DFT results

When the initial uptake of MoO2Cl2 after the inhibitor bis(dimethylamino)dimethylsilane (100 Pa; a full layer wherever it stays) on Mo(110) (clean) vs. a-SiO2 (4.1 OH nm⁻²) (10 Pa precursor partial pressure) is calculated with transition-state theory on r2SCAN+rVV10 (no better than guessing on published processes) (remark: this method missed its lab check on sticking probabilities; first steps on ideal surfaces, not a film's selectivity; one patch of a glass that a learned potential made; the slab has a lower form; this approach missed its lab check on selectivity; uptake on Mo(110) is rough), the log10 of the ratio of the uptake rate on Mo(110) to that on SiO2 at 250 °C is 4.3.